Computed values

| Compound | Symmetry | Theory | Result |
|---|---|---|---|
| Ni$_{8}$Co$_{2}$V | C2/m | r2SCAN | second-order elastic constant C$_{44}$ 159 GPa; second-order elastic constant C$_{55}$ 77.2 GPa; second-order elastic constant C$_{66}$ 151 GPa; second-order elastic constant C$_{15}$ -22.5 GPa; second-order elastic constant C$_{25}$ -13.8 GPa; second-order elastic constant C$_{35}$ 26.5 GPa |
| CsRb2Np3S8 | R3m | r2SCAN+rVV10 | band center ε_5f − E$_{VBM}$ of occupied Np states -0.92 eV; S 3p orbital occupancy per atom 4.6; band center ε_3p − E$_{VBM}$ of occupied S states -1.97 eV |
| MgAlO(AsO4) | C2/c | r2SCAN | CBM effective mass 0.45 m₀ |
| La2Ni4GaSn3 | P-4m2 | r2SCAN | La 5d orbital occupancy per atom 2.2; occupied La 5d band centre relative to E$_{F}$ -2.38 eV; La 4f orbital occupancy per atom 0.2; occupied La 4f band centre relative to E$_{F}$ -1.61 eV; Ni 3d orbital occupancy per atom 8.9; occupied Ni 3d band centre relative to E$_{F}$ -1.69 eV |
| ScNiPdIn | F-43m | r2SCAN | DOS(E$_{F}$) 0.53 per eV per atom |
| SrNb(PO4)2 | C2/m | r2SCAN | nearest-neighbour P–O distance 1.50 Å; nearest-neighbour Nb–O distance 1.95 Å; nearest-neighbour Sr–O distance 2.59 Å |
| Na2LaTcN4 | Pmn21 | r2SCAN | N 2p orbital occupancy per atom 4.0; band center ε_2p − E$_{VBM}$ of occupied N states -1.93 eV |
| NiAsF | P2$_{1}$ | r2SCAN | Ni 3d orbital occupancy per atom 8.5; band center ε_3d − E$_{VBM}$ of occupied Ni states -2.13 eV; As 4s orbital occupancy per atom 1.7; band center ε_4s − E$_{VBM}$ of occupied As states -10.94 eV; As 4p orbital occupancy per atom 3.3; band center ε_4p − E$_{VBM}$ of occupied As states -3.36 eV |
| CsTlGeI4 | I4mm | HSE06 | calculated band gap 1.24 eV |
| SrTeS2 | C2/c | r2SCAN+rVV10 | hole eff. mass (b direction) 0.73 m₀; hole mass 2° off the a-axis 0.83 m₀; m$_{h}$ at 2° to the (001) plane normal 10 m₀ |
| BaYb2Si3O10 | P21/m | r2SCAN | magnetization M 0.00 μ_B/atom |
| HfPdPtIn | F-43m | r2SCAN | second-order elastic constant C$_{11}$ 191 GPa; second-order elastic constant C$_{12}$ 165 GPa; second-order elastic constant C$_{44}$ 70.2 GPa |
| Hg3O2(SO4) | P31 | r2SCAN | ΔE(VB1–VB2) 0.01 eV |
| chi-phase Re$_{24}$Hf$_{5}$ | - | r2SCAN | average net Bader charge per Hf atom 1.68 e; average net Bader charge per Re atom -0.35 e |
| Au$_{2}$RhMg$_{3}$Y$_{3}$ | P$\bar{6}$2m | r2SCAN | second-order elastic constant C$_{11}$ 101 GPa; second-order elastic constant C$_{12}$ 64.7 GPa; second-order elastic constant C$_{13}$ 69.9 GPa; second-order elastic constant C$_{33}$ 90.4 GPa; second-order elastic constant C$_{44}$ 28.8 GPa |
| ReLa$_{7}$Br$_{12}$ | R$\bar{3}$ | r2SCAN+rVV10 | N(E$_{F}$) including spin-orbit coupling 0.18 per eV per atom |